With HSE06, we obtain for the bismuth gallium oxide BiGaO₃ (P3₁, No. 144) a theoretical minimum direct band gap of 4.53 eV.

With r2SCAN, we obtain for FRhSe₃Sr₂ (P2₁/m, No. 11) a theoretical minimum direct band gap of 1.27 eV.

Calculations on La₂NPSe₄ (P2₁, No. 4) with r2SCAN+rVV10 yield a theoretical minimum direct band gap of 0.66 eV.

Calculations on the potassium thulium antimonide K₃TmSb₂ (Ia-3, No. 206) with HSE06 (remark: 4f levels left out) yield a theoretical minimum direct band gap of 1.99 eV and a theoretical band gap with SOC of 1.87 eV.

With r2SCAN+U, we obtain for the molybdenum oxide Mo₁₉O₄₉ (P1, No. 1) a theoretical minimum direct band gap of 0.81 eV.

Calculations on FO₂V (P1, No. 1) with SCAN yield a theoretical minimum direct band gap of 2.02 eV.

With r2SCAN, we obtain for the thallium titanium oxide Tl₄TiO₄ (C2/m, No. 12) a theoretical minimum direct band gap of 1.36 eV.

Calculations on the bismuth uranium oxide Bi₂UO₆ (P2₁/c, No. 14) with HSE06 yield a theoretical minimum direct band gap of 3.54 eV.

Calculations on GeMoO5 (P4/n) with HSE06 yield a theoretical minimum direct band gap of 4.21 eV.

With HSE06, we obtain for the terbium hydride TbH₃ (Pm-3n, No. 223) (remark: 4f levels left out) a theoretical minimum direct band gap of 1.51 eV.

Calculations on ErYO2(SeO4) (Cc) with r2SCAN+rVV10 (remark: 4f levels left out) yield a theoretical minimum direct band gap of 3.97 eV.

Calculations on O₃SScTa (P-1, No. 2) with r2SCAN+rVV10 yield a theoretical minimum direct band gap of 1.95 eV.

Calculations on ScTiRuO6 (Pmn21) with r2SCAN+U yield a theoretical minimum direct band gap of 0.09 eV.

Calculations on the lanthanum magnesium titanium nitride LaMgTiN₃ (Cmcm, No. 63) with r2SCAN yield a theoretical minimum direct band gap of 1.07 eV.

With HSE06, we obtain for pyrochlore Mn₂O₇Sc₂ a theoretical minimum direct band gap of 2.95 eV.

With r2SCAN, we obtain for Cu2TaO4 (P-1) a theoretical minimum direct band gap of 0.71 eV.

Experiment gives Sm2O3 (B-form, C2/m) an optical gap of 5.04 eV (film, 298 K, UV absorption edge). Calculations on Sm2O3 (C2/m) with r2SCANh (remark: 4f levels left out) yield a theoretical minimum direct band gap of 5.23 eV.

With HSE06, we obtain for N₂P₂Th₃ (I2₁3, No. 199) a theoretical minimum direct band gap of 0.95 eV.

With r2SCAN+U+rVV10, we obtain for CuFeGaO₅Rh (P3m1, No. 156) a theoretical minimum direct band gap of 1.23 eV.

Calculations on Cd₃O₅Te (P3₁21, No. 152) with r2SCAN+rVV10 yield a theoretical minimum direct band gap of 2.40 eV.

Calculations on S (R-3) with HSE06 yield a theoretical minimum direct band gap of 3.10 eV.

Calculations on AlO₄P (I4₁/a, No. 88) (no spin) with r2SCAN yield a theoretical minimum direct band gap of 6.37 eV.

With r2SCAN+rVV10, we obtain for the yttrium gold sulfide YAu₃S₃ (Fddd, No. 70) a theoretical minimum direct band gap of 0.79 eV.

With HSE06, we obtain for GeH₃N₂NaO₃Rb₄ (P-1, No. 2) a theoretical minimum direct band gap of 3.33 eV.

Calculations on Bi₂Se₅Si (Cmc2₁, No. 36) with r2SCAN+rVV10 yield a theoretical minimum direct band gap of 0.44 eV.

Calculations on AlB₃Mo₂O₉ (P-3c1, No. 165) with HSE06 yield a theoretical minimum direct band gap of 3.63 eV, a crystallographic density Dx of 4.73 g cm⁻³ and a ΔE vs. competing phases of 12 meV per atom.

With r2SCANh, we obtain for B₂Be₁₉C₉ (R3m, No. 160) a theoretical minimum direct band gap of 3.61 eV, a crystallographic density Dx of 2.49 g cm⁻³ and a ΔE vs. competing phases of 27 meV per atom.

Calculations on CCaI (C2/m, No. 12) with HSE06 yield a theoretical minimum direct band gap of 3.90 eV.

Calculations on AlIrMgNaO₆ (C2, No. 5) with HSE06 yield a theoretical minimum direct band gap of 2.01 eV.

With r2SCANh, we obtain for the indium chromium molybdenum oxide InCrMo₂O₆ (R3, No. 146) a theoretical minimum direct band gap of 2.63 eV, a crystallographic density Dx of 6.68 g cm⁻³ and a ΔE vs. competing phases of 82 meV per atom.

With HSE06, we obtain for Cu₂O₇P₂ (P-1, No. 2) a theoretical minimum direct band gap of 4.03 eV.

Calculations on the sodium manganese niobium oxide Na₂MnNb₂O₅ (R3m, No. 160) with r2SCAN+U yield a theoretical minimum direct band gap of 1.11 eV.